Calculated properties

[r2SCAN meta-GGA] CdMgTiSe4 [#82]: volume per atom = 27.8 Å^3/atom
[HSE06 hybrid DFT] Pb3STe2 [#156] (remark: doubtful: it includes the strain energy of another functional's geometry): E_form = -0.35 eV per atom
[DFT (PBEsol)] Hf2ZnC [Cmcm]: volume per atom = 15.3 Å^3/atom
[HSE06 hybrid DFT] MgAg2SnSe4 [#121], (110) biaxial strain, ε = +1.5%: computed band gap = 1.01 eV